Calculated properties

hexagonal Mn3Ni3SbP2 (P-6), (0001) plane strained biaxially by -1.2%
functional: PBE
net moment: 0.81 μB/atom